formula	symmetry	system	functional	remark	result
MoC (molybdenum monocarbide)	P-6m2	Re hopping between interstitial positions	r2SCAN	not checked against measurements	migration barrier within the (001) plane 2.38 eV; upper bound on the 3D migration barrier 3.56 eV; solution energy at the highest saddle point, relative to bulk Re 11.59 eV; relative energy of the true interstitial configuration, referenced to the most stable configuration with the atom on a host site 0.18 eV; interstitial migration energy Em along a path that never takes a substitutional site 2.20 eV
V2AlC (vanadium aluminum carbide)	P6_3/mmc	vacancy-mediated Li diffusion, substitutional on the Al site, paired with V_Al	r2SCAN	not checked against measurements; activation energies built on it missed their lab check	migration barrier within the (001) plane 0.89 eV; peak energy of the highest impurity–vacancy exchange step, measured from the most strongly bound impurity–vacancy pair 0.84 eV